Computed values

PBE gives Ga₂AlNP₂ in Imm2 a hole mass (harmonic mean over directions) of 0.194 m_e.

SevenNet-0 (machine-learned potential) gives Co₂ZrSi₆ in I4/mmm a shear modulus (Hill average) of 46.11 GPa, a Young's modulus (Hill average) of 126.4 GPa, an elastic constant C11 of 214.2 GPa, an elastic constant C12 of 120.5 GPa, an elastic constant C13 of 143.2 GPa and an elastic constant C33 of 236.4 GPa.